Calculated properties

crystal, space group, functional, photon energy at which transitions between bands give an ε2 of 1 for the best-conducting or the mean polarisation [eV], energy of the lowest plasmon for the best-conducting or the mean polarisation [eV]
La1 Mg2 N2, P-3m1, "r2SCAN, for the best-conducting or the mean polarisation", 1.17, 1.99